Computed values

## cubic CaSnO<sub>3</sub>
DFT (PBE) results
electron effective mass m*: 0.23 m₀

## CdPbSSe (R3m)
DFT (PBE) results
electron effective mass m*: 0.22 m₀

## Sc2AlN3 (I-4m2)
vdW-DF-cx results
electron effective mass m*: 0.64 m₀

## cesium lithium lutetium chloride Cs<sub>2</sub>LiLuCl<sub>6</sub> (R-3m)
DFT (r2SCAN) results
electron effective mass m*: 1.43 m₀

## MgLaScO4 (I4mm), on the lattice of MgLaLuO4
DFT (PBE) results
electron effective mass m*: 0.71 m₀

## Sn2GeSi3N8 (Pm)
DFT (PBE) results
electron effective mass m*: 0.32 m₀

## silver copper oxide AgCu<sub>3</sub>O<sub>2</sub> (Cmce), (001)-plane biaxial strain: +2%
DFT (PBE) results
electron effective mass m*: 1.91 m₀

## BaSnN<sub>2</sub>C<sub>2</sub>S<sub>2</sub>Cl<sub>2</sub> (Pm)
DFT (PBEsol) results
electron effective mass m*: 0.86 m₀

## Ca2PI (R-3m), +1.2% uniaxial strain along [11-20]
PBE+D3(BJ) results
remark: doubtful
electron effective mass m*: 0.43 m₀

## ordered TlAl<sub>0.5</sub>Ga<sub>0.5</sub>SeTe, two-dimensional (2D) nanosheet
SCAN results
electron effective mass m*: 0.18 m₀

## ordered In<sub>0.25</sub>Ga<sub>0.25</sub>Al<sub>0.5</sub>Sb (Pmm2), at 1 GPa
r2SCAN+D4 results
electron effective mass m*: 0.14 m₀

## aluminum scandium oxide AlScO<sub>3</sub> (Pm-3m)
DFT (PBEsol) results
electron effective mass m*: 0.59 m₀

## cadmium zinc fluoride Cd<sub>2</sub>ZnF<sub>6</sub> (P-3m1)
WC results
electron effective mass m*: 0.38 m₀

## monoclinic HfO<sub>2</sub>
GLLB-SC results
electron effective mass m*: 1.41 m₀

## In2O3 (C2/m), -1% biaxial strain in the (100) plane
DFT (PBEsol) results
electron effective mass m*: 0.15 m₀
measured: unstrained In2O3 (Ia-3): electron mass 0.3 m_e (density-of-states)

## scandium aluminum oxide ScAl<sub>3</sub>O<sub>6</sub> (R3)
DFT (PBEsol) results
electron effective mass m*: 2.44 m₀

## rock-salt KBr, at 3 GPa
DFT (r2SCAN) results
electron effective mass m*: 0.37 m₀
measured: KBr (Fm-3m) at ambient pressure: electron mass 0.7 m_e (polaron, cyclotron resonance)

## ordered Ga<sub>0.25</sub>Al<sub>0.75</sub>P<sub>0.5</sub>Sb<sub>0.5</sub> (P-4m2), (001)-plane biaxial strain: +3%
r2SCAN+D3(BJ) results
electron effective mass m*: 0.32 m₀

## thallium lead tin fluoride Tl<sub>2</sub>PbSnF<sub>6</sub> (P4/mmm)
DFT (PBEsol) results
remark: doubtful
electron effective mass m*: 0.49 m₀

## AlB<sub>2</sub>N<sub>3</sub> (Cm), at 2 GPa
optB86b-vdW results
electron effective mass m*: 0.90 m₀

## MgSn<sub>2</sub>TeO<sub>6</sub> (Fm-3m)
DFT (r2SCAN) results
electron effective mass m*: 0.31 m₀

## magnesium zinc oxide Mg<sub>4</sub>Zn<sub>3</sub>O<sub>7</sub> (R-3m), -1.5% uniaxial strain parallel to [1-100]
DFT (PBEsol) results
electron effective mass m*: 0.34 m₀

## Ag<sub>2</sub>CO<sub>3</sub> (C2/m), cell parameters taken from Na<sub>2</sub>CO<sub>3</sub>
RPBE results
electron effective mass m*: 0.45 m₀

## B<sub>3</sub>N<sub>2</sub>P (Imm2), +0.8% uniaxial strain parallel to [100]
DFT (PBE) results
electron effective mass m*: 0.33 m₀

## MgSiN<sub>2</sub> (R3m)
PBE+D3(BJ) results
electron effective mass m*: 0.28 m₀

## Sr2PbZrO6 (Fm-3m)
DFT (r2SCAN) results
electron effective mass m*: 0.38 m₀

## Li2Cu2SnS4 (I-42m)
DFT (PBE) results
electron effective mass m*: 0.13 m₀

## brownmillerite Sr<sub>2</sub>In<sub>2</sub>O<sub>5</sub> (Ima2)
DFT (PBEsol) results
electron effective mass m*: 0.29 m₀

## ordered In<sub>0.25</sub>Ga<sub>0.25</sub>Al<sub>0.5</sub>N (P-42m), +0.8% uniaxial strain parallel to [001]
DFT-LDA results
electron effective mass m*: 0.21 m₀

## ordered K<sub>0.5</sub>Li<sub>0.5</sub>TaO<sub>3</sub> (R3), +1% uniaxial strain parallel to [0001]
DFT (PBE) results
electron effective mass m*: 1.02 m₀

## calcium hafnium tantalum oxide CaHfTa<sub>2</sub>O<sub>8</sub> (P2), -1.6% uniaxial strain parallel to [001]
DFT (PBE) results
remark: doubtful
electron effective mass m*: 1.70 m₀

## Cs4ClBr3 (Cmmm)
PBE+D4 results
electron effective mass m*: 0.33 m₀